{"compound": "Kr", "space_group": "#194", "system": "at 1 GPa", "method": "r2SCAN+D3(BJ)", "softest optical mode frequency at q = 0 (negative if unstable) [cm^-1]": 35.04}
{"compound": "TaTi2AlB8", "space_group": "#191", "method": "HSE06", "DOS near EF (about ±0.4 eV) [states/eV per atom]": 0.166}